r2SCAN+rVV10 gives CHF₃/hydroxylated m-HfO₂(001), bridging OH density 7.6 nm⁻² (coverage 0.95 per nm², intact) a Q_Bader(adsorbate), net of -0.01 e and a change in vacuum level on adsorption of -0.09 eV.

PBEsol ΔSCF on r2SCAN+rVV10 geometries gives an N atom (bonded to 2 C and Ga; accepting an H bond from O; one of 3 alike) of intact adsorbed Ga(NMe2)3 on hydroxyl-covered (0001) face of alpha-Al₂O₃ bearing 15.3 bridged OH groups per square nanometre (coverage 0.73 per nm²) (remark: its lab check passed, but had no case like this) a N 1s binding energy (referenced to the vacuum level of the adsorbate-free surface, calibrated to one measured line) of 402.47 eV.

r2SCAN+rVV10//rev-vdW-DF2 predicts that the reaction Co(CH2CHCH2)(CO)3* → Co(CO)3* + CH2CHCH2* on Co/Si-terminated CoSi(100) precovered with 14.1 Si per nm² (1.56 nm² cell) (remark: the same calculation in rev-vdW-DF2 missed its lab check on clean surfaces' barriers; the barrier may be far too high, as the path may not begin at the reactant's lowest pose; the surface itself rearranges; the energy of spin polarization is rev-vdW-DF2's; DFT didn't follow the whole path; the slab's lower magnetic state isn't used; it binds differently on the clean surface) has an E_TS(covered) − E_TS(clean), both relative to the gas phase of 1.28 eV.

DD-r2SCAN predicts that F on O's site next to La on Zr's site in monoclinic ZrO2 (space group P21/c) (in its lowest form at each charge) (remark: not checked against measurements) has an Ω_rel at q = 0 of 13.9 Å³, a strain derivative of the formation energy in charge state 0 under tensile biaxial strain in the (001) plane of -257 meV/% and a dE_f/dε (uniaxial stress ∥ [100], tensile ε > 0, q = 0) of -87 meV/%.

r2SCAN meta-GGA gives the complex formed by Be substituting for Al and a H interstitial defect in aluminium arsenide (AlAs) (charge 0, C3v symmetry, local vibrational mode: the highest of 5, mainly a stretch of As-H) (remark: the neighbours' giving way would lower it by roughly 2%) a single-mode anharmonic fundamental ν_01 of 2061 1/cm, an anharmonic wavenumber of the first overtone of 4096 1/cm, an anharmonic v = 0 → 1 transition wavenumber on deuteration (H → D) of 1474 1/cm, an anharmonic isotopic frequency ratio ν_H/ν_D of 1.398 and a relative anharmonic shift from the harmonic wavenumber of -2.4 %.

transition-state theory with Eckart tunneling on PW6B95-D3(BJ)//ωB97X-D3(BJ) predicts that the ligand-exchange pathway from GaH(CH₃)₂ + AlH₃ to GaH₂(CH₃) + AlH₂(CH₃) in the gas phase (remark: not checked against measurements; in ωB97M-V at 300 °C it's limited by collisions, so only an upper bound; overstated, as the saddle lies below the reactants) has a log10 of the high-pressure-limit rate constant (cm³ molecule⁻¹ s⁻¹) at 100 °C of -9.3, a log10 of the high-pressure-limit rate constant (cm³ molecule⁻¹ s⁻¹) at 200 °C of -9.3, a log10 of the high-pressure-limit rate constant (cm³ molecule⁻¹ s⁻¹) at 300 °C of -9.3 and a log10 of the high-pressure-limit rate constant (cm³ molecule⁻¹ s⁻¹) at 400 °C of -9.4.

LAK on r2SCAN geometries predicts that an O atom (bonded to 4 Zn; 2.84 Å from the defect) at an O vacancy holding one H (charge -1; as H on metal; the missing O was bonded to 2 In and 2 Zn; nearest metals Zn at 1.9 Å, In at 1.9 Å, Zn at 2.1 Å, In at 2.4 Å and Zn at 2.7 Å) in indium zinc oxide (amorphous, 1 In per 3 Zn) (remark: such values missed their lab check; a learned potential made the glass; it may ionize in a larger cell; metals trap two of the electrons, and in HSE06 such forms are almost never as stable as charge +1) has a C_Q(¹⁷O) of 3.90 MHz.

r2SCAN meta-GGA predicts that an O atom (bonded to 3 In; 3.13 Å from the defect) at an O vacancy (charge +2; the missing O was bonded to 2 In and 2 Zn; nearest metals Zn at 2.2 Å, Zn at 2.7 Å, In at 2.8 Å, In at 3.0 Å and Zn at 3.1 Å) in amorphous In-Zn oxide (In:Zn = 1:2) (remark: such values missed their lab check; a learned potential made the glass) has a C_Q(¹⁷O) of 4.60 MHz and an EFG asymmetry parameter η of 0.62.

LAK + Landauer transport predicts that Cl at the Σ19 (331)[1-10] symmetric tilt CSL boundary in fcc Cu (substituting for Cu, 3.59 solute atoms per nm²) (remark: the same calculation in r2SCAN missed its lab check on pure metals' clean boundaries; the solute changed the boundary's structure; may not be converged) has a Δγ_GB (specific resistance change from the clean GB) of 0.325 fΩ m², a RA product of 0.589 fΩ m², a mean electron reflection probability of 40.5 % and an area-normalized Landauer conductance of 0.6879 ×10¹⁵ S/m².

ωB97M-V//ωB97X-D3(BJ) predicts that gaseous SF3Br (name: bromotrifluorosulfur) has a Br 4p character of the excess-electron orbital in the relaxed anion of 66 %, a S 3p character of the excess-electron orbital in the relaxed anion of 25 % and a F 2p character of the excess-electron orbital in the relaxed anion of 5 %.

LAK on r2SCAN geometries predicts that an In atom (neighbours O at 2.11, 2.12, 2.14 and 2.18 Å; H at 1.98 Å; nearest metal Ga at 3.18 Å; 1.98 Å from the defect) at an O vacancy holding one H (charge 0; as H on metal; the missing O was bonded to 1 In, 1 Ga and 1 Zn; nearest metals Zn at 1.7 Å, Ga at 2.0 Å, In at 2.6 Å, Ga at 3.1 Å and Ga at 3.3 Å) in amorphous multicomponent oxide with In, Ga and Zn cations in a mole ratio of 1:2:1 (remark: not checked against measurements; a learned potential made the glass; it may ionize in a larger cell; the isotropic part lacks core polarization; this form is never the stable one in HSE06) has a Fermi contact term for ¹¹⁵In of 1016 MHz, a smallest-magnitude principal value of the ¹¹⁵In hyperfine tensor of 990 MHz, a principal value of A(¹¹⁵In) with the second-largest magnitude of 992 MHz and a ¹¹⁵In hyperfine interaction along the principal axis of strongest coupling of 1065 MHz.

transition-state theory on HSE06-D3(BJ)//r2SCAN+rVV10 with a ωB97M-V cluster correction predicts that the reaction O-Si(SiCl3)(OH)2* + H2O → O-Si(OH)3* + SiHCl3 (co-reactant's ligand exchange; following O-H* + Si2Cl6 → O-Si(SiCl3)Cl2* + HCl and then O-Si(SiCl3)Cl2* + H2O → O-Si(SiCl3)Cl(OH)* + HCl and then O-Si(SiCl3)Cl(OH)* + H2O → O-Si(SiCl3)(OH)2* + HCl; the grafted Si is bonded to one O of the surface; SiCl3 = trichlorosilyl) on α-cristobalite SiO2(101) with 4.9 single silanols per nm² (1.63 nm² cell) (remark: r2SCAN+rVV10 missed its lab check on barriers; a higher saddle may lie on the way) has a log_10 k(300 °C) for barrier crossing by the adsorbed reactant (k in s⁻¹) of 1.9 and a log_10 k(400 °C) for barrier crossing by the adsorbed reactant (k in s⁻¹) of 3.3.